Computed values

initially clean Al(111) with 14.5 O atoms added per nm², recoil ejection of O from the surface, kick along the outward normal to the O atom, which has 3 O-Al bonds to the surface and is outermost, 0.83 nm² cell at 0 K, one trajectory after a recoil of 11.43 eV
functional: r2SCAN molecular dynamics
height gained by the oxygen atom after 56.41 fs: 3.55 Å